Calculated properties

crystal	case	theory	remark	thermodynamic threshold (T = 0 K) [eV]
F-atom loss on electron ionization of gaseous CFBrI2 (products: CBrI2⁺ + F + 2 e⁻)	-	B2GP-PLYP-D3(BJ)//ωB97X-D3(BJ)	this method's mean absolute error is over its lab check's limit	11.65
the gas-phase dissociative ionization e⁻ + SiMe2Cl → SiMe2 + Cl⁺ + 2 e⁻	-	PBE0-D3(BJ)//ωB97X-D3(BJ)	not checked against measurements	16.95
gas-phase dissociative ionization e⁻ + CoCp → Co + Cp⁺ + 2 e⁻	-	ωB97M-V//ωB97X-D3(BJ)	not checked against measurements; unsure, as CCSD(T) disagrees	11.39
gas-phase Br⁺ formation via e⁻ + RuBr → Ru + Br⁺ + 2e⁻	-	PBE0-D3(BJ)//ωB97X-D3(BJ)	not checked against measurements; an atom's spin-orbit lowering may be too small	14.99
the gas-phase dissociative ionization e⁻ + ZnCl(iPr-amd) → Zn(iPr-amd)⁺ + Cl + 2 e⁻	iPr-amd: N,N'-diisopropylacetamidinato	r2SCAN-D4//ωB97X-D3(BJ)	not checked against measurements	11.11
gas-phase ion-pair formation e⁻ + NHtBu → NtBu⁺ (rearranged) + H⁻ + e⁻	parent molecule: tert-butylaminyl radical	B2GP-PLYP-D3(BJ)//ωB97X-D3(BJ)	not checked against measurements	9.07
gas-phase ion-pair formation e⁻ + AuMe(N2) → AuMe⁻ + N2⁺ + e⁻	-	r2SCAN-D4//ωB97X-D3(BJ)	not checked against measurements	15.64
the gas-phase dissociative ionization e⁻ + HfCl3(O2CH) → HfCl3 + O2CH⁺ (rearranged) + 2 e⁻	-	r2SCAN-D4//ωB97X-D3(BJ)	not checked against measurements	13.13
electron-impact dissociative attachment of SnF4(C2H4) gas forming SnF3(C2H4) and F⁻	-	B2GP-PLYP-D3(BJ)//ωB97X-D3(BJ)	not checked against measurements	1.14
electron-induced loss of a singly charged bromine cation from gas-phase MoOBr2 leaving neutral MoOBr and 2 free electrons	-	B2GP-PLYP-D3(BJ)//ωB97X-D3(BJ)	not checked against measurements	15.58
gas-phase dissociative electron attachment e⁻ + EtPO3H2 → CH3CH2P(O)OH + OH⁻	parent molecule: ethylphosphonic acid	CCSD(T)//ωB97X-D3(BJ)	not checked against measurements	3.37
electron-induced loss of a singly charged bromine cation from gas-phase CHFBrI leaving neutral CHFI and 2 free electrons	-	r2SCAN-D4//ωB97X-D3(BJ)	-	14.45
gas-phase dissociative ionization e⁻ + SiF4(NMe3) → SiF4 + NMe3⁺ + 2 e⁻	-	r2SCAN-D4//ωB97X-D3(BJ)	not checked against measurements	8.00
the gas-phase dissociative electron attachment e⁻ + InMe2(NMe2) → InMe2 + NMe2⁻	-	r2SCAN-D4//ωB97X-D3(BJ)	not checked against measurements	2.03
the gas-phase dissociative ionization e⁻ + Mg(NH2)(OiPr) → Mg(OiPr)⁺ (rearranged) + NH2 + 2 e⁻	-	PBE0-D3(BJ)//ωB97X-D3(BJ)	not checked against measurements	10.50
the gas-phase dissociative electron attachment e⁻ + GaMe2Et → GaMe2⁻ + C2H5	-	ωB97M-V//ωB97X-D3(BJ)	not checked against measurements	2.03
gas-phase dissociative electron attachment e⁻ + Et2S2 → CH3CH2SS⁻ + C2H5	parent molecule: diethyl disulfide	r2SCAN-D4//ωB97X-D3(BJ)	not checked against measurements	0.57
the gas-phase dissociative electron attachment e⁻ + Sn(tBu) → Sn + tBu⁻	-	ωB97M-V//ωB97X-D3(BJ)	not checked against measurements; an atom's spin-orbit lowering may be too small	1.89
gas-phase dissociative ionization e⁻ + SiMeEt → SiMe⁺ + C2H5 + 2 e⁻	-	r2SCAN-D4//ωB97X-D3(BJ)	not checked against measurements	9.88
gas-phase dissociative attachment (e + NH2OH → OH + NH2⁻)	parent molecule: hydroxylamine	CCSD(T)//ωB97X-D3(BJ)	not checked against measurements	1.90
gas-phase ion-pair formation e⁻ + W(OMe)4 → W(OMe)3⁺ + OCH3⁻ + e⁻	-	r2SCAN-D4//ωB97X-D3(BJ)	not checked against measurements	8.12
polar dissociation of an isolated MoH2Cl2 molecule by electron impact to isomerized MoH2Cl⁺ and Cl⁻	-	CCSD(T)//ωB97X-D3(BJ)	not checked against measurements	8.50
the gas-phase dissociative ionization e⁻ + Si(OH)2(OMe)2 → Si(OH)2(OMe) + OCH3⁺ (rearranged) + 2 e⁻	-	r2SCAN-D4//ωB97X-D3(BJ)	not checked against measurements	12.39
the gas-phase dissociative electron attachment e⁻ + HfCp2H2 → HfCp2H⁻ + H	-	B2GP-PLYP-D3(BJ)//ωB97X-D3(BJ)	not checked against measurements; a ground state's spin is unsure	2.95